At the PET-OMat-S (machine-learned potential) level, Si₂GeO₆ (space group C222) (+0.8% biaxial strain in the (001) plane) shows a volume per atom of 15 Å3/atom.
At the MACE-MPA-0 (machine-learned potential) level, BiVO₃ (space group P4mm) shows a volume per atom of 13 Å3/atom.